First-principles data

Crystal  Symmetry  System  Method  Remark  Result
TiW6  R-3m  neutral W vacancy (next to 3 Ti and 11 W), 28-atom cell  vdW-DF3-opt2  -  density of states N(E) averaged over approximately EF ± 0.4 eV 0.636 states/eV per atom
alpha-Ta2C  P-3m1  In substituting for Ta, 1 in 18  r2SCAN+SOC  -  density of states N(E) averaged over approximately EF ± 0.4 eV 0.251 states/eV per atom
RbYbO₂  R3̄m  -  hybrid DFT (HSE06)  -  density of states N(E) averaged over approximately EF ± 0.4 eV 0.507 states/eV per atom
Cr₃N₂  C2/m  O-for-N substitution (site 2 of 3), 1 in every 18 substituted  DFT (PBEsol)  -  density of states N(E) averaged over approximately EF ± 0.4 eV 0.836 states/eV per atom
Pt₂Al₃  P3̄m1  In-for-Pt substitution, 8.33% In substitution  r2SCAN+SOC  -  density of states N(E) averaged over approximately EF ± 0.4 eV 0.171 states/eV per atom
AgMnSe2  R3m  Mg substituting for Mn, 1 in 7  DFT (r2SCAN)  not the ground state  density of states N(E) averaged over approximately EF ± 0.4 eV 0.333 states/eV per atom; spin polarization near the Fermi level 94.32 %; total magnetic moment per cell 23 μ_B; largest local spin magnetic moment μ_spin 4.005 μ_B
TaMo₃Se₈  Pm  Fe-for-Mo substitution (site 3 of 3), 1 in every 6 substituted  rVV10  -  density of states N(E) averaged over approximately EF ± 0.4 eV 0.211 states/eV per atom
SrNi6P2  P4/mmm  -  DFT (PBEsol)  -  density of states N(E) averaged over approximately EF ± 0.4 eV 1.144 states/eV per atom; spin polarization near the Fermi level -4.57 %; largest local spin magnetic moment μ_spin 0.122 μ_B